| crystal | symmetry | case | theory | remark | result |
|---|---|---|---|---|---|
| NaHgSe | C2/m | (010) surface, 8.0 Å film | HSE06 | - | calculated direct band gap 2.656 eV |
| NbW3C4 | Fmm2 | - | HSE06 | doubtful: it includes the strain energy of another functional's geometry | enthalpy of mixing ΔH_mix from the P-6m2 end members WC and NbC 13.03 meV atom⁻¹ |
| LaPd4Sn2 (100) surface | P4_2/mnm | film thickness 12.0 Å | HSE06 | - | E_vac − E_F 3.18 eV |
| PbCd3Se2Te2 | Pm | neutral Te-on-Cd antisite (site 3 of 3), 32-atom cell, from the pure elements | r2SCAN | - | defect formation energy 2.19 eV |
| AlP3 | R-3m | - | PET-OMAD-S (machine-learned potential) | without LO-TO splitting | top zone-centre optical mode 380 cm⁻¹ |
| Ga5In4Zn | P1 | cadmium substitutional on gallium (Cd_Ga) (site 1 of 5), 1 out of 15 | PBEsol | - | cell parameter a 5.740 Å; b-axis length 6.541 Å; cell length c 6.860 Å; average of the 10 shortest interatomic distances from the doping site 2.916 Å; relative change in volume per atom 1.108 % |
| 15R-silicon carbide | R3m | manganese substitutional on silicon (Mn_Si) (site 2 of 5), 1 out of 20 | r2SCAN | - | cell parameter a 3.086 Å; cell length c 37.85 Å; average of the 4 shortest interatomic distances from the doping site 1.964 Å; relative change in volume per atom 0.709 % |
| Ge2LaRhZn | I-4m2 | - | PBEsol | - | formation enthalpy -0.71 eV atom⁻¹ |
| AgLa2Sc | P4mm | neutral silver vacancy defect (v_Ag), 32 atoms per supercell | r2SCAN | - | average DOS within approximately ±0.4 eV of the Fermi level 1.387 states/eV per atom |
| C2NbTa2W | P3m1 | - | r2SCAN | - | average DOS within approximately ±0.4 eV of the Fermi level 0.325 states/eV per atom |
| Sr2PbO4-type cadmium stannate | - | bromine substitutional on oxygen (Br_O) (4-fold site), 1 out of 16 | mTASK | - | calculated widest DOS gap near the Fermi level E_F 1.547 eV; calculated energy gap between occupied and unoccupied states 0.000 eV |
| As3CS3Sc8 | R-3m | - | r2SCAN | - | cell parameter a 7.424 Å; cell length c 18.42 Å |
| AuS2Sb (100) surface | P-1 | film thickness 10.7 Å | HSE06 | - | CBM depth below vacuum 4.01 eV |
| BaMg2Si2 | I4/mmm | yttrium substitutional on barium (Y_Ba), 1 out of 5 | HSE06 | - | average DOS within approximately ±0.4 eV of the Fermi level 0.276 states/eV per atom |
| Hf2La6Sc | Immm | - | LAK | doubtful: it includes the strain energy of another functional's geometry | enthalpy of mixing ΔH_mix from the Immm end members La2Sc and La2Hf -4.093 meV atom⁻¹ |
| Fr4IrO4 | C2/m | - | PBEsol | not the ground state; doubtful | largest single-site spin moment (m_max) 1.263 μ_B |
| Hf2Se4Te2Ti | - | 2D form | optB88-vdW | doubtful | average DOS within approximately ±0.4 eV of the Fermi level 0.294 states/eV per atom |
| CoNi2Zn | R-3m | - | HSE06 | - | total magnetic moment per atom 0.84 μ_B/atom |
| Ba2CuPtSb2 | P-6m2 | germanium substitutional on antimony (Ge_Sb) (next to 3 Pt), 1 out of 8 | r2SCAN | - | substitution energy 0.77 eV |
| CuNi3O | Pm-3m | - | PBEsol | - | cell parameter a 3.718 Å |
| AlBeGaTe4 | I-4 | neutral antisite aluminum on the gallium sublattice (Al_Ga), 35-site supercell, all Δμ = 0 relative to the elemental phases | LDA | doubtful: it includes the strain energy of another functional's geometry | defect formation energy -0.30 eV |
| AgNbRb2Se4 (100) surface | Fddd | film thickness 7.5 Å | SCAN+rVV10 | - | E_vac − E_F 3.90 eV |
| InPd2RhSn2Y3 (110) surface | Amm2 | film thickness 5.3 Å | PBEsol | - | surface energy γ 1.48 J m-2 |
| Ag2SiTe3 (010) surface | Cc | film thickness 6.6 Å | HISS+SOC | doubtful: it includes the strain energy of another functional's geometry | surface energy γ 0.34 J m-2 |